Compound	Space group	System	Theory	Remark	Result	experiment
WAl$_4$	Cm, #8	Mo dopant on a W site (10-fold site), 1 out of 6	r2SCAN+SOC	doubtful: it includes the strain energy of another functional's geometry	substitutional energy -0.58 eV	-
Nb$_{12}$MoW$_3$	I4/mmm, #139	-	SOGGA	-	atomic volume 16.8 Å^3/atom	-
SnSiGe$_2$	P$\bar{4}$m2, #115	Sb dopant on a Sn site (site 1 of 2), 25% Sb doping	HSE	-	calculated occupied-unoccupied gap 0.000 eV	-
SrAg$_2$GaSi	I4mm, #107	(100)-oriented surface, 6.7 Å thick film	GGA-PBEsol	-	work function 3.82 eV	-
HfRh$_6$Sn	P4/mmm, #123	Bi dopant on a Sn site, 1 out of 4	r2SCAN+SOC	-	substitutional energy 1.18 eV	-
MgCdZn$_4$S$_6$	P3m1, #156	neutral vacancy on the Zn sublattice (site 2 of 4), 36 atoms per supercell	r²SCAN	doubtful: the moment doesn't fit the electron count, so bands are partly filled on this k-mesh	total spin magnetic moment of the cell 1.75 μ_B; largest local magnetic moment (spin contribution) 0.334 μ_B	-
Ag$_2$Zn$_3$Ga$_2$	C2/m, #12	(001)-oriented surface, 13.0 Å thick film	GAM	doubtful: it includes the strain energy of another functional's geometry	surface formation energy 0.63 J/m2	-
Y$_2$Cd$_2$AlGa	Amm2, #38	-	r²SCAN	-	atomic volume 22.6 Å^3/atom	-
silica	C2, #5	C dopant on a Si site (site 1 of 4), 25% C doping	r²SCAN	-	calculated maximum bandgap in the neighbourhood of the Fermi energy 6.845 eV; calculated occupied-unoccupied gap 6.845 eV	undoped SiO2 (hexagonal, P3121): band gap 8.9 eV (direct)
MAX-phase Ta$_2$GaC	-	Bi dopant on a Ga site, 1 out of 8	BEEF-vdW	doubtful: it includes the strain energy of another functional's geometry	substitutional energy 2.24 eV	-
MnOF2	P21/c	-	r²SCAN	-	smallest interatomic separation 1.275 Å	-
Co$_4$Pt$_6$Ni$_2$CuAu$_3$	P1, #1	-	HSE	-	near-Fermi-level density of states (DOS, window half-width ≈ 0.4 eV) 0.301 states/eV per atom; spin polarisation near the Fermi level -18.58 %; largest local magnetic moment (spin contribution) 2.284 μ_B	-
Y$_2$Pt	Pnma, #62	Pd dopant on a Pt site, 1 out of 8	r²SCAN	-	substitutional energy 1.11 eV	-
Ti$_6$CN$_5$	P$\bar{3}$m1, #164	B dopant on a N site (site 3 of 3), 1 out of 20	GGA-PBEsol	-	near-Fermi-level density of states (DOS, window half-width ≈ 0.4 eV) 0.370 states/eV per atom	-
Sc$_2$Rh$_6$B	Fm$\bar{3}$m, #225	(111)-oriented surface, 4.6 Å thick film	GGA-PBEsol	-	work function 4.73 eV	-
TiCo8	I4/mmm	-	MEAM (force field)	-	elastic stiffness coefficient c$_{44}$ 106.6 GPa; Voigt-Reuss-Hill Poisson ratio ν$_{VRH}$ 0.369; polycrystalline longitudinal sound velocity 5.628 km s⁻¹; aggregate shear-wave velocity V$_S$ 2.562 km s⁻¹; Debye characteristic temperature from elastic data 382.8 K	-
SrPtGe	P2$_1$3, #198	(001)-oriented surface, 13.2 Å thick film	r²SCAN	-	work function 3.30 eV	-
ScAgTe$_2$	P$\bar{3}$m1, #164	-	GGA-PBEsol	-	E$_{form}$ -0.78 eV atom⁻¹	-
SrAgAlGa$_5$	P4mm, #99	-	r²SCAN	-	near-Fermi-level density of states (DOS, window half-width ≈ 0.4 eV) 0.269 states/eV per atom	-
Ru$_2$Co$_3$Ni	P3m1, #156	(11$\bar{2}$0)-oriented surface, 7.8 Å thick film	PET-OMat-S (machine-learned potential)	-	surface formation energy 2.54 J/m2	-
Os$_4$Sb$_4$Te$_3$S	P1, #1	-	GGA-PBEsol	-	atomic volume 21.2 Å^3/atom	-
InSbTe2	-	sheet	WC	doubtful	work function 4.02 eV	-
Hf$_3$Nb$_3$TiC$_7$	Cm, #8	neutral Nb-on-Hf antisite (site 3 of 3), 42 atoms per supercell	OFR2	-	near-Fermi-level density of states (DOS, window half-width ≈ 0.4 eV) 0.273 states/eV per atom	-
BaCdBiF	P4/nmm	-	rev-vdW-DF2	doubtful: it includes the strain energy of another functional's geometry	E$_{form}$ -1.76 eV atom⁻¹	-
ScTiCu$_4$In$_2$	P4/mmm, #123	-	GGA-PBEsol	-	near-Fermi-level density of states (DOS, window half-width ≈ 0.4 eV) 0.642 states/eV per atom	-
Pd2Si	P-62m	-	HSE	-	elastic stiffness coefficient c$_{44}$ 112.0 GPa	-
Lu$_8$C$_3$N	R$\bar{3}$m, #166	-	r²SCAN	-	calculated bandgap 0.00 eV	-
SnGe$_4$SSe$_4$	R3m, #160	-	HSE	-	E$_{form}$ -0.21 eV atom⁻¹	-
Ti$_2$CoGa$_3$	P6$_3$/mmc, #194	(10$\bar{1}$0)-oriented surface, 8.7 Å thick film	HISS	-	calculated bandgap 0.00 eV	-
SrPd$_2$In	P6$_3$/mmc, #194	neutral Ar interstitial, 32-atom supercell, elemental reference states	r²SCAN	-	E$_{form}$ 2.35 eV	-
CaV$_2$O$_5$	P2$_1$/m, #11	Bi dopant on a Ca site, 1 out of 4	SCAN	doubtful	total spin magnetic moment of the cell 0.045 μ_B; largest local magnetic moment (spin contribution) 1.211 μ_B	-
Sn$_2$PtSe$_6$	P$\bar{3}$1m, #162	two-dimensional (2D) nanosheet, 1 ML	HSEsol	-	calculated bandgap 2.08 eV	-